Simulation summary

As measured, Ga2S3 (Cc) has a density of 3.7 g/cm³ (monoclinic, 298 K) and a cohesive energy of 3.92 eV per atom (heats of formation). When α′-gallium(III) sulfide (Cc) is calculated with r2SCAN, the mass per unit volume is 3.56 g/cm³, the decomposition energy ΔE_d (compound minus competing phases) is -32 meV atom⁻¹ and the atomization energy per atom is 3.72 eV atom⁻¹.
We ran r2SCAN on trigonal Ti2NbC3 (P-3m1) and found that its formation energy is -0.89 eV atom⁻¹.
When MoBe4C3 (P63/mmc) is calculated with r2SCAN, the compression modulus is 251 GPa.
When trigonal Na2BaS2 (P-3m1) is calculated with HSE06, the formation energy is -1.62 eV atom⁻¹.
When NaIO3 (orthorhombic, Pnma) is measured, the density is 4.277 g/cm³. When rhombohedral sodium iodate (NaIO3) (R3c) is calculated with r2SCAN, the mass per unit volume is 4.22 g/cm³, the decomposition energy ΔE_d (compound minus competing phases) is 32 meV atom⁻¹ and the atomization energy per atom is 3.10 eV atom⁻¹.
When tetragonal RuBeSi (I4mm) (temperature: 300, grain: 20) is calculated with r2SCAN (remark: without scattering by electrons), the lattice thermal conductivity along the most conductive direction at 300 K (BTE, r2SCAN) is 26.94 W/(m·K), the Tr(κ_L)/3 of the isotopically pure material at 300 K (BTE, r2SCAN functional) is 28.40 W/(m·K), the lattice contribution to the thermal conductivity along a at 300 K (Boltzmann transport, r2SCAN functional) is 26.94 W/(m·K), the lattice thermal conductivity along the b axis at 300 K (BTE, r2SCAN) is 26.94 W/(m·K) and the κ_L,c(300 K) from DFT (r2SCAN) + phonon BTE is 23.95 W/(m·K).
When β-magnesium arsenide (P-3m1) (carriers: holes) is calculated with a thermal average over PBEsol's bands (fitted to HSE06's, with spin-orbit coupling), the conductivity effective mass of holes from the HSE06 band structure is 0.319 m₀.
When the (10-10) surface plane of trigonal CuPS (P3_1) is calculated with r2SCAN+rVV10, the E_surf is 0.65 J m⁻².
We ran r2SCAN on SrRhSi3 (I4mm) and found that its formation energy is -0.62 eV atom⁻¹.
We ran r2SCAN on trigonal AlSi6As (P3m1) and found that its formation energy is -0.13 eV atom⁻¹.
We ran r2SCAN+rVV10 on monoclinic NaBi3S5 (C2/m) and found that its compression modulus is 39 GPa.
When alpha-LiAlO2 (R-3m) (temperature: 300, grain: 20) is calculated with Boltzmann equation in PET-MAD, on a structure that the potential relaxed and DFT didn't, the average lattice thermal conductivity at 300 K for a grain size of 20 nm (BTE, machine-learning potential) is 12.64 W/(m·K).
We ran r2SCAN+U on triclinic Sr2CoSbO6 (P-1) and found that its formation energy is -2.29 eV atom⁻¹.
When FeN (F-43m) is calculated with Meep, on r2SCAN with the gap of HSE06, the wire-grid polarizer extinction ratio at 193 nm is 14.5 dB and the wire-grid polarizer transmittance at 193 nm is 27 %.
When orthorhombic ordered Zr0.5Ti0.5O2 (P2_12_12) is calculated with HSE06, the cell volume per atom is 11.2 Å³ per atom.
When triclinic Li2CrW2O8 (P-1) is calculated with r2SCAN+U, the mass per unit volume is 6.85 g/cm³ and the decomposition energy ΔE_d (compound minus competing phases) is 29 meV atom⁻¹.
When Bi13Sb2 (P-3m1) is calculated with r2SCAN+rVV10, the cell volume per atom is 34.0 Å³ per atom.
We ran r2SCAN on the (10-2) surface plane of monoclinic Ca3LaHfTaO9 (P2_1/c) and found that its E_surf is 1.29 J m⁻².
When MnSc2S4 (Fd-3m) is calculated with r2SCAN, quasi-harmonic to first order, the average linear CTE at 300 K (r2SCAN) is 7.6 ppm/K, the r2SCAN average linear TEC in the range 300–1000 K is 8.3 ppm/K, the r2SCAN-calculated mean Grüneisen constant at 300 K is 0.98 and the isochoric temperature derivative of pressure at 300 K from r2SCAN is 1.71 MPa/K.
We ran r2SCAN+U on NaCuO2 (Cmcm) (temperature: 300) and found that its r²SCAN+U Boltzmann transport lattice thermal conductivity κ_lat along [001] at 300 K is 16.44 W/(m·K).
When trigonal Zn3GaO3N (P3m1) (temperature: 300) is calculated with r2SCAN, the lattice thermal conductivity along the most conductive direction at 300 K (BTE, r2SCAN) is 47.96 W/(m·K), the Tr(κ_L)/3 of the isotopically pure material at 300 K (BTE, r2SCAN functional) is 47.14 W/(m·K), the four-phonon contribution to the total scattering rate of heat-carrying phonons at 300 K (BTE, r2SCAN) is 9.9 %, the MFP below which phonons contribute 50% of κ_lat at 300 K (r²SCAN, BTE) is 157.7 nm, the lattice contribution to the thermal conductivity along a at 300 K (Boltzmann transport, r2SCAN functional) is 47.96 W/(m·K) and the lattice thermal conductivity along the b axis at 300 K (BTE, r2SCAN) is 47.96 W/(m·K).
We ran HSE06+D3 on rhombohedral aluminum carbide (R-3m) and found that its magnetization M is 0.00 μB/atom.
When orthorhombic CaNiPd2O6 (Cmmm) (temperature: 300) is calculated with Boltzmann equation in PET-MAD, on a structure that the potential relaxed and DFT didn't, the proportion of lattice thermal conductivity due to interband phonon tunnelling at 300 K (Boltzmann transport, machine-learned interatomic potential) is 0.70 %, the four-phonon scattering fraction for heat-carrying phonons at 300 K (BTE, MLIP) is 5.9 %, the phonon MFP at 50% of cumulative κ_L at 300 K from the Boltzmann transport equation with an MLIP is 113.4 nm, the a-axis lattice thermal conductivity at 300 K (BTE, machine-learned potential) is 29.31 W/(m·K), the lattice thermal conductivity along the b axis at 300 K from the Boltzmann transport equation with a machine-learning potential is 24.46 W/(m·K) and the lattice thermal conductivity κ_L in the c direction at 300 K from the phonon BTE with a machine learning interatomic potential is 35.37 W/(m·K).
We ran r2SCAN on monoclinic ZnSb2 (C2/c) and found that its magnetization M is 0.00 μB/atom.